Calculations on a sheet of YFBr2 with r2SCAN+rVV10 yield an IP of 7.8 eV.

With MS0, we obtain for the (112̄0) facet of rhombohedral AsInTeZn in R3m (10.7 Å film) an IP of 5.1 eV.

Calculations on the (110) facet of orthorhombic OSY in Cmce (7.7 Å film) with HISS+SOC yield an IP of 5.4 eV.

With HSE12s+SOC, we obtain for the (112̄0) facet of rhombohedral Cl₂FrK in R3̄m (9.3 Å film) an IP of 6.6 eV.

Calculations on a sheet of PdCl2 with HSE06 yield an IP of 7.6 eV.

With r²SCAN, we obtain for the (100) facet of orthorhombic GeHgSe in Pmn2₁ (11.6 Å film) an IP of 5.0 eV.

Calculations on a 2D sheet of hexagonal BrHIY in P6₃mc (1 layer) with HSE06+D3 (remark: doubtful) yield an IP of 6.7 eV.

Calculations on the (001) facet of monoclinic Ga₂InN₅Sc₂ in C2/m (9.9 Å film) with r²SCAN yield an IP of 5.5 eV.

Calculations on the (112̄0) facet of rhombohedral ClF₂K in R3̄m (13.0 Å film) with r2SCAN+D3(BJ)-ATM yield an IP of 6.8 eV.

Calculations on the (11-20) surface of Mg3N2 in R-3c (5.4 Å film) with r2SCAN+D3(BJ) yield an IP of 2.9 eV.

Calculations on a 2D sheet of monoclinic PtSSe in Pm (2 layers) with r2SCAN+SOC yield an IP of 5.5 eV.

Calculations on the (010) facet of orthorhombic In₃NP₂ in Imm2 (11.9 Å film) with HSE06 yield an IP of 5.6 eV.